Computed values

Calculations on rhombohedral La2FeScO6 [R-3] with PBE (remark: not the ground state; without LO-TO splitting) yield a highest Γ-point phonon frequency of 650 1/cm.
With PET-OMat-S (machine-learned potential), we obtain for tetragonal Sc2Ni2Sn [P4/mbm] a formation enthalpy of -0.62 eV atom⁻¹.
Calculations on Ca2MgPbGe2 [P-4m2] with MACE-MPA-0 (machine-learned potential) (remark: without LO-TO splitting) yield a highest Γ-point phonon frequency of 228 1/cm.
Calculations on monoclinic Ta4Co6RhCu [Cm] (at a pressure of 3 GPa) with r²SCAN yield a mean density of states in a window of roughly ±0.4 eV centred on EF of 1.068 states/eV per atom, a spin polarisation near the Fermi level of -9.20 % and a largest single-site spin moment (m_max) of 1.615 μ_B.
Calculations on BaPbH6 [R-3m] (at 4 GPa) with WC (remark: doubtful) yield a mean density of states in a window of roughly ±0.2 eV centred on EF of 0.028 states/eV per atom.
Calculations on HfTi3 [P4/mmm] (+2.25% shear strain between [110] and [001]) with PBE yield an average nearest-neighbor distance of 2.901 Å, a smallest first-neighbour distance of titanium of 2.869 Å and a maximum distance from Ti to its first-shell neighbors of 3.079 Å.
With GW (G0W0 from PBE), we obtain for wurtzite GaN [P63mc] (-1% biaxial strain in the (0001) plane) a theoretical band gap of 2.90 eV. In the lab, unstrained GaN (wurtzite, P63mc) shows a band gap of 3.4 eV (at Γ).
With HSE06@PBE, we obtain for trigonal MgZnAsF [P3m1] (at a pressure of 6 GPa) a theoretical minimum vertical band gap of 2.047 eV.
With PBEsol, we obtain for rhombohedral Al2O3 [R-3] a lattice parameter a of 4.814 Å, a lattice parameter c of 13.45 Å, a crystallographic density Dx of 3.764 g/cm3 and an average nearest-neighbor distance of 1.853 Å. When Al2O3 (R-3c) is measured, the density is 3950 kg/m³ (fiber FP).
Calculations on AlCu [R-3m] with EAM (force field) yield an energy relative to the P-1 phase of -35.86 meV/atom.
Calculations on tetragonal RhNiAl2 [P4/mmm] (at a pressure of 4.5 GPa) with RPBE yield a mean density of states in a window of roughly ±0.2 eV centred on EF of 0.425 states/eV per atom and a mean Fermi speed of 4.719 10⁵ m/s.
With PBE, we obtain for orthorhombic CaSrHf2O6 [Amm2] a cell volume per atom of 14.3 A^3/atom.